First-principles data

bimolecular step Ta(CH₃CH(CH₂)CH₃)F₄_ads + H_ads → TaF₄_ads + CH₃CH(CH₃)CH₃_ads on the Al-terminated Al₃Ta(110) slab / RPBE//rev-vdW-DF2 (remark: this method puts whole depositions too far uphill) / reaction energy (each species adsorbed separately) -1.10 eV
hydroxylated α-cristobalite SiO₂(101) with 4.9 single silanols per nm², reaction O-H* + Zr(NEtMe)4 → O-Zr(NEtMe)3* + HNEtMe (first ligand exchange), surface supercell of 1.63 nm² / r2SCAN+rVV10 (remark: not checked against measurements; other bonds change too) / reaction energy (from the separated reactants to the separated products) -2.84 eV / reaction energy (from the separated reactants to the adsorbed products, before desorption) -3.15 eV / desorption energy of the gaseous product 0.31 eV
amorphous SiBCN network in which 8% of the atoms are hydrogen (simulation cell Si₂₈B₂₄N₅₄C₈H₁₀), reaction Si-N + HF → Si-F + H-N of one molecule with one Si-N bond, at one 1.83 Å bond picked for a low product, with the attacked Si bonded to 3 N and 1 C, and the leaving N to 1 B and 2 Si at angles of 97° and 127° to the bond / r2SCAN+rVV10 (remark: this method missed its lab check on reaction energies; the glass is a bond-switching model; this glass's gap and easiest reactions may be those of defects) / reaction energy (from the free gas and the empty glass, negative if favourable) -3.05 eV
surface step H₂* + Cl* → HCl* + H* over Co/Si-terminated CoSi₂(110) / RPBE//rev-vdW-DF2 (remark: not checked against measurements) / reaction energy (each species adsorbed separately) 0.85 eV
CH₃CH(CH₃)NC(CH₃)NC(CH₃)₂O* → CH₃CH(CH₃)NC(CH₃)N* + CH₃C(CH₃)O* on Cu(111) / optB88-vdW//rev-vdW-DF2 (remark: not checked against measurements) / reaction energy (each species adsorbed separately) 0.31 eV
the reaction MoNBr3* + H* → MoNBr2* + HBr* on Mo/N-terminated β-Mo2N(001) / r2SCAN+rVV10//rev-vdW-DF2 (remark: this method puts whole depositions too far uphill) / reaction energy (each species adsorbed separately) 2.32 eV
the reaction Ru(C6H6)(chd)* → Ru(chd)* + C6H6* on Ru/Si-terminated CsCl-type RuSi(110), chd: 1,3-cyclohexadiene / optB88-vdW//rev-vdW-DF2 (remark: this method puts whole depositions too far uphill) / reaction energy (each species adsorbed separately) -1.42 eV
reaction IrO(cod)* → Ir(cod)* + O* on Ir(211), cod: 1,5-cyclooctadiene / optB88-vdW//rev-vdW-DF2 (remark: this method puts whole depositions too far uphill) / reaction energy (each species adsorbed separately) -0.75 eV
reaction N₂H₄* + F* → NH₂NH* + HF* on the Mo(111) surface / RPBE//rev-vdW-DF2 (remark: not checked against measurements) / reaction energy (each species adsorbed separately) 0.49 eV
the reaction Rh(CH3NC(CH2)NCH3)* → Rh* + CH3NC(CH2)NCH3* on Si-terminated MnP-type RhSi(011) (axes b < a < c) / optB88-vdW//rev-vdW-DF2 (remark: this method puts whole depositions too far uphill) / reaction energy (each species adsorbed separately) 0.75 eV
Si(111) with a monolayer of H (one on each outermost Si atom), etch step (*Si)3SiH + I(g) → (*Si)3Si• + HI(g) (I• taking H), in-plane cell area of 1.15 nm² / rev-vdW-DF2//r2SCAN+rVV10 (remark: not checked against measurements; the product is barely a minimum; without the halogen atom's spin-orbit coupling) / reaction energy (from the separated reactants to the adsorbed products, before desorption) -0.20 eV
elementary step CH₂CHCH₂O* + * → CHCHCH₂O* + H* on Co(0001) / RPBE//rev-vdW-DF2 (remark: not checked against measurements) / reaction energy (each species adsorbed separately) 0.14 eV
the reaction SiBrI2* → SiBrI* + I* on Si-terminated Mo3Si(110) / r2SCAN+rVV10//rev-vdW-DF2 (remark: not checked against measurements) / reaction energy (each species adsorbed separately) 0.02 eV
hydrogenated amorphous Si network (H₁₂Si₁₀₈) in which 10% of the atoms are H, reaction Si-Si + NH3 → Si-NH2 + H-Si of one molecule with one Si-Si bond, at one 2.48 Å bond picked for a low transition state, with the attacked Si bonded to 1 H and 3 Si, and the leaving Si to 4 Si at angles of 101°, 118° and 126° to the bond / rev-vdW-DF2 on r2SCAN+rVV10 geometries (remark: the same calculation in r2SCAN+rVV10 missed its lab check on reaction energies; a learned potential made the glass; some cells of the glass have a lower form) / reaction energy (from the free gas and the empty glass, negative if favourable) -0.41 eV
Al-terminated γ-TiAl(110) surface reaction Ti(CH₃)Cl₃* + Al(N(CH₃)₂)2* → Ti(CH₃)Cl₂* + Al(N(CH₃)₂)2Cl* / r2SCAN+rVV10//rev-vdW-DF2 (remark: this method puts whole depositions too far uphill; the energy of spin polarization is rev-vdW-DF2's; the slab's lower magnetic state isn't used) / reaction energy (each species adsorbed separately) 0.17 eV
splitting of CH₃NCH* into CH₃N* and CH* on the NbSi₂(101̄2) surface with silicon as the outermost layer / rev-vdW-DF2 (remark: not checked against measurements) / reaction energy (each species adsorbed separately) -1.03 eV